Q: What does r2SCAN give for the (101̄0) surface plane of Y₃PSe₂ in P3̄m1, #164 (film thickness 13.8 Å)?
A: The N(E) within ~0.2 eV of EF is 0.390 states/eV per atom.